Crystal	System	Functional	Quadrupole coupling constant of ⁶⁷Zn [MHz]	Atomic spin population (Voronoi partitioning) [electrons]
wurtzite zinc(II) oxide	v_Zn–Hᵢ complex, charge 0, spin 1/2, about C1 symmetry, nucleus: Zn with 4 O at 1.93 to 2.01 Å, 2.01 Å from the atom with the most spin	DD-PBE0 on HSE06 geometries	17.4	0.009